Simulation summary

When an excess Ni atom in non-crystalline Ni60Nb40 (relaxed from the largest voids, mean over sites) is calculated with PBEsol on r²SCAN geometries (remark: not checked against measurements; a learned potential made the glass), the heat of solution relative to bulk Ni is 0.06 eV.
When the bound vacancy–oxygen pair in zirconium (Zr) [P63/mmc] (O next to 5 Zr, including the vacancy's formation, O taken from H2O with release of H2) is calculated with r2SCAN (remark: not checked against measurements; a site further from the vacancy may bind it more), the solution energy E_sol excluding zero-point energy is -1.24 eV and the ZPE-corrected solution energy is -1.47 eV.
When one Cl2 molecule in amorphous silicon oxyfluoride (SiOF) whose F atomic fraction is 7% (represented by Si36F8O68) (at one cell's lowest site, centred 2.8 Å from the nearest atom of the undisturbed glass, closest contact Cl to O 2.82 Å) is calculated with PBE0-D3(BJ) on r²SCAN+rVV10 geometries (remark: not checked against measurements; the glass is a bond-switching model), the insertion energy (from the gas phase, negative when bound) is -0.36 eV.
We ran r²SCAN on r²SCAN+rVV10 geometries on one He atom in amorphous phase of Ta2O5 (at one cell's lowest site, centred 2.62 Å from the nearest atom of the undisturbed glass, closest contact He to O 2.65 Å) (remark: not checked against measurements; a learned potential made the glass) and found that its insertion energy (from the gas phase, negative when bound) is 0.04 eV.
We ran r2SCAN on nickel substituting for aluminum in copper dialuminide (CuAl2) [I4/mcm] (remark: not checked against measurements) and found that its solution energy of Ni relative to bulk Ni and bulk Al is 0.26 eV.
When one H2 molecule in amorphous SiO2 with one OH group per six Si atoms (Si36O75H6 model) (at one cell's lowest site, centred 2.58 Å from the nearest atom of the undisturbed glass, closest contact H to H 2.48 Å) is calculated with rev-vdW-DF2 on r²SCAN+rVV10 geometries (remark: not checked against measurements; the glass is a bond-switching model), the insertion energy (from the gas phase, negative when bound) is -0.13 eV.
We ran PBEsol on r²SCAN geometries on interstitial La in a-SiCN:H with 39 at.% H (charge +2, Fermi level at mid-gap, mean over cells' lowest sites) (remark: not checked against measurements; the glass is a bond-switching model; the glass settled further in some cells) and found that its heat of solution relative to bulk La is 1.20 eV and its E_sol (ref. free La atom) is -3.55 eV.
We ran HSE06 on r²SCAN geometries on interstitial Ni in a-SiN:H with 20 at.% H (charge -1, Fermi level at mid-gap, mean over cells' lowest sites) (remark: not checked against measurements; the glass is a bond-switching model; the guest binds to a flaw of the glass in some cells) and found that its E_sol (ref. free Ni atom) is -1.77 eV.
We ran RPBE on r²SCAN geometries on an excess Al atom in non-crystalline Zr41Si11N48 (relaxed from the largest voids, mean over sites) (remark: not checked against measurements; a learned potential made the glass; the glass settled further at some sites) and found that its heat of solution relative to bulk Al is 0.12 eV.
When an excess Co atom in non-crystalline HfSiO4 (charge +1, Fermi level at mid-gap, mean over cells' lowest sites) is calculated with DD-PBE0 on r²SCAN geometries (remark: not checked against measurements; a learned potential made the glass), the E_sol (ref. free Co atom) is -3.03 eV.
We ran HSE06 on r²SCAN geometries on an extra Ga atom in amorphous sp²-bonded BN (charge +3, Fermi level at mid-gap, mean over cells' lowest sites) (remark: not checked against measurements; the glass is a bond-switching model; the glass settled further in some cells; charge or spin leaves the guest in some cells; an electronic state is unsure) and found that its E_sol (ref. free Ga atom) is 0.94 eV.
We ran r²SCAN+rVV10 on one triplet O2 molecule in organosilicate glass (SiCOH) with CH3/Si = 1 (Si22C22O33H66 model) (at one cell's lowest site, centred 2.71 Å from the nearest atom of the undisturbed glass, closest contact O to H 2.53 Å) (remark: not checked against measurements; the glass is a bond-switching model; the search can miss sites where the gas takes an electron or reacts) and found that its insertion energy (from the gas phase, negative when bound) is -0.25 eV and its zero-point energy (ZPE) contribution to the energy of solution is 0.02 eV.
When one Ar atom in BPSG with an atomic ratio B:P:Si = 3:2:14 (modeled as Si28B6P4O75) (at one cell's lowest site, centred 3.1 Å from the nearest atom of the undisturbed glass, closest contact Ar to O 3.19 Å) is calculated with rev-vdW-DF2 on r²SCAN+rVV10 geometries (remark: not checked against measurements; the glass is a bond-switching model), the insertion energy (from the gas phase, negative when bound) is -0.20 eV.
We ran HSE06 on r²SCAN geometries on an excess Zn atom in non-crystalline SiO2 (charge +1, Fermi level at mid-gap, mean over cells' lowest sites) (remark: not checked against measurements; a learned potential made the glass) and found that its E_sol (ref. free Zn atom) is 0.69 eV.
We ran r²SCAN+rVV10 on one Cl2 molecule in amorphous phase of Si4O5N2 (at one cell's lowest site, centred 3.03 Å from the nearest atom of the undisturbed glass, closest contact Cl to O 2.96 Å) (remark: not checked against measurements; a learned potential made the glass; for the intact gas, which may also react with the glass) and found that its insertion energy (from the gas phase, negative when bound) is -0.51 eV and its zero-point energy (ZPE) contribution to the energy of solution is 0.03 eV.
When chromium substituting for aluminum in scandium trialuminide (Al3Sc) [Pm-3m] (rich limits set by the pure elements or spontaneous vacancies, ignoring other compounds) is calculated with RPBE on r²SCAN geometries (remark: not checked against measurements), the heat of solution of bulk chromium at the Al-rich limit is 0.83 eV and the heat of solution of bulk chromium at the Sc-rich limit is 0.25 eV.
We ran RPBE on r²SCAN geometries on gallium substituting for titanium in titanium disilicide (TiSi2) [Fddd] (rich limits set by the pure elements or spontaneous vacancies, ignoring other compounds) (remark: not checked against measurements) and found that its heat of solution of bulk gallium at the Ti-rich limit is 3.77 eV and its heat of solution of bulk gallium at the Si-rich limit is 2.22 eV.
When an excess Sc atom in non-crystalline Si3N4 (charge +1, Fermi level at mid-gap, mean over cells' lowest sites) is calculated with HSE06 on r²SCAN geometries (remark: not checked against measurements; a learned potential made the glass; the guest binds to a flaw of the glass in some cells; the glass settled further in some cells), the E_sol (ref. free Sc atom) is -5.69 eV.
We ran PBEsol on rescaled r²SCAN geometries on chlorine trapped by the nitrogen vacancy in titanium mononitride (TiN) [Fm-3m] (Cl next to 6 Ti and 12 N, including the vacancy's formation, Cl taken from HCl with release of H2, removed N referred to the pure element) (remark: not checked against measurements) and found that its solution energy E_sol excluding zero-point energy is 5.24 eV and its impurity solution energy after r2SCAN zero-point correction is 5.26 eV.
When interstitial Ir in a-SiN:H with 20 at.% H (charge +1, Fermi level at mid-gap, mean over cells' lowest sites) is calculated with r2SCAN (remark: not checked against measurements; the glass is a bond-switching model; the glass settled further in some cells), the heat of solution relative to bulk Ir is 2.05 eV and the E_sol (ref. free Ir atom) is -5.06 eV.
We ran PBEsol on rescaled RPBE geometries on the bound vacancy–oxygen pair in cobalt (Co) [P63/mmc] (ferromagnetic, O next to 5 Co, including the vacancy's formation, O taken from O2 gas) (remark: not checked against measurements) and found that its solution energy E_sol excluding zero-point energy is 0.84 eV and its solution energy including RPBE zero-point energy is 0.87 eV.
When zirconium substituting for aluminum in nickel monoaluminide (NiAl) [Pm-3m] (rich limits set by the pure elements or spontaneous vacancies, ignoring other compounds) is calculated with RPBE on r²SCAN geometries (remark: not checked against measurements), the heat of solution of bulk zirconium at the Ni-rich limit is -0.31 eV and the heat of solution of bulk zirconium at the Al-rich limit is 0.73 eV.
We ran DD-PBE0 on r²SCAN geometries on interstitial Ru in Si-rich a-SiN:H (13 at.% H) (charge +4, Fermi level at mid-gap, mean over cells' lowest sites) (remark: not checked against measurements; the glass is a bond-switching model) and found that its E_sol (ref. free Ru atom) is 0.75 eV.
When Mo on Co's site in CoSi2 [Fm-3m] (rich limits set by the pure elements or spontaneous vacancies, ignoring other compounds) is calculated with RPBE on r²SCAN geometries (remark: not checked against measurements), the heat of solution of bulk molybdenum at the Co-rich limit is 2.52 eV and the heat of solution of bulk molybdenum at the Si-rich limit is 1.29 eV.